DFT results

Compound	System	Theory	Remark	Result
amorphous sp² network of BN	one Kr atom, static structure, most stable location in one simulation box, center-to-nearest-atom distance in undisturbed glass: 3.19 Å, shortest contact: Kr···B 3.19 Å	r²SCAN+rVV10	the glass is a bond-switching model	maximum guest harmonic frequency in the frozen-host approximation 70 1/cm; 2nd highest harmonic frequency of the guest (host atoms fixed) 40 1/cm; 3rd highest harmonic normal-mode frequency of the gas species with the glass network fixed 40 1/cm
vitreous Si₄O₅N₂	one Xe atom, transition state for passage through the bottleneck of one cell (ring of 6 Si, 1 N and 5 O), centred 1.95 Å from the nearest atom of the undeformed glass, tightest contact Xe to O at 2.69 Å	r²SCAN+rVV10	a learned potential made the glass	maximum guest harmonic frequency in the frozen-host approximation 200 1/cm; 2nd highest harmonic frequency of the guest (host atoms fixed) 160 1/cm
amorphous SiO2	one Kr atom, at one cell's lowest site, centred 3.05 Å from the nearest atom of the undisturbed glass, closest contact Kr to O 3.13 Å, at rest	r²SCAN+rVV10	a learned potential made the glass	maximum guest harmonic frequency in the frozen-host approximation 90 1/cm; 2nd highest harmonic frequency of the guest (host atoms fixed) 60 1/cm; 3rd highest harmonic normal-mode frequency of the gas species with the glass network fixed 40 1/cm
amorphous HfSiO4	one H2O molecule, at one cell's bottleneck, in a ring of 2 Hf, 5 Si and 7 O atoms, centred 1.82 Å from the nearest atom of the undisturbed glass, closest contact H to O 1.77 Å, at the transition state	r²SCAN+rVV10	a learned potential made the glass; for the intact gas, which may also react with the glass	maximum guest harmonic frequency in the frozen-host approximation 3790 1/cm; 2nd highest harmonic frequency of the guest (host atoms fixed) 3570 1/cm; 3rd highest harmonic normal-mode frequency of the gas species with the glass network fixed 1620 1/cm; 4th highest harmonic normal-mode frequency of the gas species with the glass network fixed 590 1/cm; 5th highest harmonic normal-mode frequency of the gas species with the glass network fixed 480 1/cm; 6th highest harmonic normal-mode frequency of the gas species with the glass network fixed 430 1/cm
borophosphosilicate glass with three B and two P to 14 Si (modelled as Si28B6P4O75)	one H2O molecule, at one cell's bottleneck, in a ring of 8 Si, 2 B, 1 P and 11 O atoms, centred 2.04 Å from the nearest atom of the undisturbed glass, closest contact H to O 1.58 Å, at the transition state	r²SCAN+rVV10	the glass is a bond-switching model; a lower path may be missing	maximum guest harmonic frequency in the frozen-host approximation 3710 1/cm; 2nd highest harmonic frequency of the guest (host atoms fixed) 3350 1/cm; 3rd highest harmonic normal-mode frequency of the gas species with the glass network fixed 1650 1/cm; 4th highest harmonic normal-mode frequency of the gas species with the glass network fixed 730 1/cm; 5th highest harmonic normal-mode frequency of the gas species with the glass network fixed 600 1/cm; 6th highest harmonic normal-mode frequency of the gas species with the glass network fixed 460 1/cm
H-free amorphous silicon oxycarbide with 9 at.% C (Si₄₂C₁₀O₆₄ model)	one Xe atom, transition state for passage through the bottleneck of one cell (ring of 6 Si, 1 C and 5 O), centred 1.78 Å from the nearest atom of the undeformed glass, tightest contact Xe to O at 2.57 Å	r²SCAN+rVV10	the glass is a bond-switching model	maximum guest harmonic frequency in the frozen-host approximation 200 1/cm; 2nd highest harmonic frequency of the guest (host atoms fixed) 180 1/cm
amorphous Ta2O5	one H2O molecule, at one cell's bottleneck, centred 1.58 Å from the nearest atom of the undisturbed glass, closest contact H to O 1.45 Å, at the transition state	r²SCAN+rVV10	a learned potential made the glass; bonds of the glass change; for the intact gas, which may also react with the glass; the gas reacts beyond the saddle; one of the path's saddles is unconfirmed, so the barrier may be too low; a lower path may be missing	maximum guest harmonic frequency in the frozen-host approximation 3630 1/cm; 2nd highest harmonic frequency of the guest (host atoms fixed) 2970 1/cm; 3rd highest harmonic normal-mode frequency of the gas species with the glass network fixed 1460 1/cm; 4th highest harmonic normal-mode frequency of the gas species with the glass network fixed 1190 1/cm; 5th highest harmonic normal-mode frequency of the gas species with the glass network fixed 760 1/cm; 6th highest harmonic normal-mode frequency of the gas species with the glass network fixed 590 1/cm
hydrogenated amorphous carbon (a-C:H) with 36% H (modelled as C96H54)	one HF molecule, at one cell's lowest site, centred 2.75 Å from the nearest atom of the undisturbed glass, closest contact H to C 2.04 Å, at rest	r²SCAN+rVV10	the glass is a bond-switching model	maximum guest harmonic frequency in the frozen-host approximation 3500 1/cm; 2nd highest harmonic frequency of the guest (host atoms fixed) 630 1/cm; 3rd highest harmonic normal-mode frequency of the gas species with the glass network fixed 470 1/cm; 4th highest harmonic normal-mode frequency of the gas species with the glass network fixed 140 1/cm; 5th highest harmonic normal-mode frequency of the gas species with the glass network fixed 80 1/cm; 6th highest harmonic normal-mode frequency of the gas species with the glass network fixed 50 1/cm
phosphosilicate glass with one P to eight Si (modelled as Si32P4O74)	one NH3 molecule, at one cell's lowest site, centred 2.25 Å from the nearest atom of the undisturbed glass, closest contact N to Si 1.98 Å, at rest	r²SCAN+rVV10	the glass is a bond-switching model	maximum guest harmonic frequency in the frozen-host approximation 3530 1/cm; 2nd highest harmonic frequency of the guest (host atoms fixed) 3470 1/cm; 3rd highest harmonic normal-mode frequency of the gas species with the glass network fixed 3340 1/cm; 4th highest harmonic normal-mode frequency of the gas species with the glass network fixed 1660 1/cm; 5th highest harmonic normal-mode frequency of the gas species with the glass network fixed 1600 1/cm; 6th highest harmonic normal-mode frequency of the gas species with the glass network fixed 1320 1/cm
organosilicate glass (SiCOH) with CH2 as a quarter of its bridges (modelled as Si32C16O48H32)	one He atom, at one cell's lowest site, centred 2.93 Å from the nearest atom of the undisturbed glass, closest contact He to H 2.93 Å, at rest	r²SCAN+rVV10	the glass is a bond-switching model	maximum guest harmonic frequency in the frozen-host approximation 90 1/cm
amorphous SiCN:H with a hydrogen content of 39 at.% (simulation cell Si₃₆N₂₂C₂₈H₅₄)	one Kr atom, transition-state structure in one cell's limiting constriction, whose centre lies 2 Å from the nearest atom of the undistorted network, shortest contact 2.26 Å from guest Kr to host H	r²SCAN+rVV10	the glass is a bond-switching model	maximum guest harmonic frequency in the frozen-host approximation 150 1/cm; 2nd highest harmonic frequency of the guest (host atoms fixed) 100 1/cm
amorphous Ga2O3	one H2O molecule, at one cell's lowest site, centred 1.92 Å from the nearest atom of the undisturbed glass, closest contact H to O 1.38 Å, at rest	r²SCAN+rVV10	a learned potential made the glass; for the intact gas, which may also react with the glass	7th highest harmonic normal-mode frequency of the gas species with the glass network fixed 540 1/cm; 8th highest harmonic normal-mode frequency of the gas species with the glass network fixed 370 1/cm; 9th highest harmonic normal-mode frequency of the gas species with the glass network fixed 330 1/cm
SiN:H (amorphous, H content 20 at.%, model Si₄₄N₆₂H₂₆)	one H2O molecule, static structure, most stable location in one simulation box, center-to-nearest-atom distance in undisturbed glass: 2.05 Å, shortest contact: H···N 1.86 Å	r²SCAN+rVV10	the glass is a bond-switching model; for the intact gas, which may also react with the glass	maximum guest harmonic frequency in the frozen-host approximation 3590 1/cm; 2nd highest harmonic frequency of the guest (host atoms fixed) 3410 1/cm; 3rd highest harmonic normal-mode frequency of the gas species with the glass network fixed 1600 1/cm; 4th highest harmonic normal-mode frequency of the gas species with the glass network fixed 700 1/cm; 5th highest harmonic normal-mode frequency of the gas species with the glass network fixed 660 1/cm; 6th highest harmonic normal-mode frequency of the gas species with the glass network fixed 530 1/cm
non-crystalline SiO₂ with 1 mol of OH per 6 mol of Si (simulation cell Si₃₆O₇₅H₆)	one CO2 molecule, solute at rest in its lowest-energy site in one amorphous cell, centred 3.02 Å from the nearest atom of the solute-free host, minimum solute–host separation r(O–O) = 2.83 Å	r²SCAN+rVV10	the glass is a bond-switching model	maximum guest harmonic frequency in the frozen-host approximation 2410 1/cm; 2nd highest harmonic frequency of the guest (host atoms fixed) 1360 1/cm; 3rd highest harmonic normal-mode frequency of the gas species with the glass network fixed 640 1/cm; 4th highest harmonic normal-mode frequency of the gas species with the glass network fixed 630 1/cm; 5th highest harmonic normal-mode frequency of the gas species with the glass network fixed 140 1/cm; 6th highest harmonic normal-mode frequency of the gas species with the glass network fixed 120 1/cm
FSG (SiOF) with 7 at.% F (modeled as Si₃₆F₈O₆₈)	one H2 molecule, static structure, most stable location in one simulation box, center-to-nearest-atom distance in undisturbed glass: 2.77 Å, shortest contact: H···F 2.61 Å	r²SCAN+rVV10	the glass is a bond-switching model	maximum guest harmonic frequency in the frozen-host approximation 4370 1/cm; 2nd highest harmonic frequency of the guest (host atoms fixed) 300 1/cm; 3rd highest harmonic normal-mode frequency of the gas species with the glass network fixed 250 1/cm; 4th highest harmonic normal-mode frequency of the gas species with the glass network fixed 220 1/cm; 5th highest harmonic normal-mode frequency of the gas species with the glass network fixed 180 1/cm; 6th highest harmonic normal-mode frequency of the gas species with the glass network fixed 160 1/cm
Si₂₇C₁₈O₄₅H₅₄ model of organosilicate glass (SiCOH) with a methyl-to-silicon ratio of 2:3	one CO2 molecule, transition-state structure in one cell's limiting constriction, whose centre lies 2.02 Å from the nearest atom of the undistorted network, shortest contact 2.14 Å from guest O to host H	r²SCAN+rVV10	the glass is a bond-switching model	7th highest harmonic normal-mode frequency of the gas species with the glass network fixed 130 1/cm; 8th highest harmonic normal-mode frequency of the gas species with the glass network fixed 100 1/cm
amorphous SiCN:H with a hydrogen content of 21 at.% (simulation cell Si₄₆N₃₂C₂₆H₂₈)	one Xe atom, static structure, most stable location in one simulation box, center-to-nearest-atom distance in undisturbed glass: 2.56 Å, shortest contact: Xe···H 2.65 Å	r²SCAN+rVV10	the glass is a bond-switching model	maximum guest harmonic frequency in the frozen-host approximation 70 1/cm; 2nd highest harmonic frequency of the guest (host atoms fixed) 50 1/cm; 3rd highest harmonic normal-mode frequency of the gas species with the glass network fixed 30 1/cm
amorphous SiOCN with 11% H (modelled as Si40O40N18C10H14)	one Kr atom, at one cell's lowest site, centred 2.87 Å from the nearest atom of the undisturbed glass, closest contact Kr to H 2.81 Å, at rest	r²SCAN+rVV10	the glass is a bond-switching model	maximum guest harmonic frequency in the frozen-host approximation 40 1/cm; 2nd highest harmonic frequency of the guest (host atoms fixed) 30 1/cm; 3rd highest harmonic normal-mode frequency of the gas species with the glass network fixed 20 1/cm
a-SiC:H (42 at.% H, Si₄₀C₄₄H₆₀)	one Ar atom, transition structure at the bottleneck site of one cell, centred 1.56 Å from the nearest atom of the original gas-free glass, encircled by 9 Si and 9 C ring atoms, nearest contact argon to hydrogen at 2.09 Å	r²SCAN+rVV10	the glass is a bond-switching model	maximum guest harmonic frequency in the frozen-host approximation 270 1/cm; 2nd highest harmonic frequency of the guest (host atoms fixed) 150 1/cm
OSG (SiCOH) with one methyl group per three Si atoms (modeled as Si₃₀C₁₀O₅₅H₃₀)	one Xe atom, static structure, most stable location in one simulation box, center-to-nearest-atom distance in undisturbed glass: 2.72 Å, shortest contact: Xe···H 3.14 Å	r²SCAN+rVV10	the glass is a bond-switching model	maximum guest harmonic frequency in the frozen-host approximation 50 1/cm; 2nd highest harmonic frequency of the guest (host atoms fixed) 50 1/cm; 3rd highest harmonic normal-mode frequency of the gas species with the glass network fixed 20 1/cm
vitreous Ta₃N₅	one H2O molecule, static structure, most stable location in one simulation box, center-to-nearest-atom distance in undisturbed glass: 2.43 Å, shortest contact: H···N 1.54 Å	r²SCAN+rVV10	a learned potential made the glass; for the intact gas, which may also react with the glass	7th highest harmonic normal-mode frequency of the gas species with the glass network fixed 450 1/cm; 8th highest harmonic normal-mode frequency of the gas species with the glass network fixed 270 1/cm; 9th highest harmonic normal-mode frequency of the gas species with the glass network fixed 150 1/cm
vitreous ZrO₂	one Ar atom, at the TS, bottleneck of one cell, ring = 5 Zr + 5 O, d(bottleneck center–nearest atom) = 1.39 Å in the unperturbed host, guest–host d_min = 2.55 Å for Ar···O	r²SCAN+rVV10	a learned potential made the glass; bonds of the glass change; a lower path may be missing	maximum guest harmonic frequency in the frozen-host approximation 280 1/cm; 2nd highest harmonic frequency of the guest (host atoms fixed) 220 1/cm
a-Si:H (10% H, H₁₂Si₁₀₈ cell)	one CH4 molecule, solute at rest in its lowest-energy site in one amorphous cell, centred 2.53 Å from the nearest atom of the solute-free host, minimum solute–host separation r(H–H) = 2.21 Å	r²SCAN+rVV10	a learned potential made the glass	maximum guest harmonic frequency in the frozen-host approximation 3120 1/cm; 2nd highest harmonic frequency of the guest (host atoms fixed) 3100 1/cm; 3rd highest harmonic normal-mode frequency of the gas species with the glass network fixed 3090 1/cm; 4th highest harmonic normal-mode frequency of the gas species with the glass network fixed 2980 1/cm; 5th highest harmonic normal-mode frequency of the gas species with the glass network fixed 1520 1/cm; 6th highest harmonic normal-mode frequency of the gas species with the glass network fixed 1520 1/cm
amorphous SiBCN with 8% H (modelled as Si28B24N54C8H10)	one NH3 molecule, at one cell's bottleneck, in a ring of 3 Si, 4 B, 1 C and 6 N atoms, centred 1.67 Å from the nearest atom of the undisturbed glass, closest contact H to N 1.84 Å, at the transition state	r²SCAN+rVV10	the glass is a bond-switching model; for the intact gas, which may also react with the glass; a lower path may be missing	maximum guest harmonic frequency in the frozen-host approximation 3620 1/cm; 2nd highest harmonic frequency of the guest (host atoms fixed) 3530 1/cm; 3rd highest harmonic normal-mode frequency of the gas species with the glass network fixed 3430 1/cm; 4th highest harmonic normal-mode frequency of the gas species with the glass network fixed 1720 1/cm; 5th highest harmonic normal-mode frequency of the gas species with the glass network fixed 1640 1/cm; 6th highest harmonic normal-mode frequency of the gas species with the glass network fixed 1110 1/cm